First-principles data

[r2SCAN+rVV10] 2H-MoSe₂, Cu substitutional on Mo: r_min(Cu–Se), charge state q = +1 = 2.36 Å, Δr(Cu) from the lattice site, q = +1 = 0.52 Å, r_min(Cu–Se), charge state q = 0 = 2.34 Å, Δr(Cu) from the lattice site, q = 0 = 0.52 Å, r_min(Cu–Se), charge state q = -2 = 2.39 Å, Δr(Cu) from the lattice site, q = -2 = 0.55 Å